Computed values

ωB97M-V/SMD//B3LYP-D4 predicts that the second transition state in the aqueous cleavage of the Nb-N bond of NbO(OH)2-NHNbO(OH)2 (a cluster model of the oxidised surface of a nitride of Nb) by H3PO4 (3 further explicit waters, etchant at 1 mol/L, a path on which the metal first binds the new group; at this point: H transfer) has a Wiberg bond index of the Nb–N bond to the leaving group of 0.47, a q_IAO(central Nb) of 1.83 e and an IAO atomic charge on the departing N atom of -0.95 e.